DFT results

- Si(100)-(2×1), with one Cl on each dimer atom, etch step Cl(g) → Cl (on its neighbour Si), with none of the surface's bonds parted (the first reaction of Cl• near the Si-Si back bond of (*Si)2(*SiCl)SiCl; doped with As; As in place of a subsurface Si, two bonds from the site), 1.18 nm² cell: r²SCAN+rVV10 (remark: the etchant has already bound at the start; the saddle may be that of another motion) zero-point correction to the activation barrier (from the start of the path) -0.02 eV